First-principles data

## reaction RuCp2* → Ru(Cp)* + (Cp)* on Ru(0001) precovered with 1.9 (Cp) per nm², cell cross-section 1.59 nm^2
r²SCAN+rVV10//rev-vdW-DF2 results
remark: the same calculation in rev-vdW-DF2 missed its lab check on clean surfaces' barriers; DFT didn't follow the whole path; it binds differently on the clean surface; the clean surface's value is doubtful
ΔEa,app (covered − clean), with gas-phase reference states: 0.74 eV

## reaction Mo(CH2CHCH2)Cp(CO)2* → MoCp(CO)2* + CH2CHCH2* on Mo(110) precovered with 1.7 CH2CHCH2 per nm², cell cross-section 1.75 nm^2
RPBE//rev-vdW-DF2 results
remark: the clean surface's value is doubtful
ΔEa,app (covered − clean), with gas-phase reference states: 0.54 eV